Computed values

Within r2SCAN+D3(BJ), a Be_Mg center in Bi2CdLi2Mg (P-4m2, No. 115) (1 in every 4 substituted) is found to have a computed widest DOS gap near the Fermi level EF of 0.251 eV and a computed energy of the lowest unoccupied state relative to the highest occupied state of 0.251 eV.